First-principles data

With DD-PBE0 on HSE06 geometries, we obtain for C$_\text{O}$–Ga$_\text{Al}$ in alpha-alumina (space group R$\bar{3}$c) (charge -1, spin 1/2, about C1 symmetry, nucleus: Al with 5 O at 1.88 to 2.05 Å and 1 C at 1.89 Å, 1.89 Å from the atom with the most spin) (remark: the isotropic part lacks core polarization) an isotropic ²⁷Al hyperfine coupling a of -20.6 MHz and an axial ²⁷Al hyperfine coupling b (A∥ = a + 2b) of 3.06 MHz.

Calculations on a Pt$_\text{Al}$ center in w-aluminum nitride (charge -2, spin 1/2, about C1 symmetry, nucleus: Al with 4 N at 1.80 to 1.91 Å, 3.0 Å from the atom with the most spin) with HSE06 hybrid DFT (remark: the isotropic part lacks core polarization) yield an isotropic ²⁷Al hyperfine coupling a of 18.5 MHz and an axial ²⁷Al hyperfine coupling b (A∥ = a + 2b) of 1.63 MHz.